DFT results

crystal & space group & system & theory & calculated direct band gap [eV] \\
\hline
Mo₃SSe₅ & Cm, no. 8 & atomically thin sheet, 2L & optB88-vdW & 1.342 \\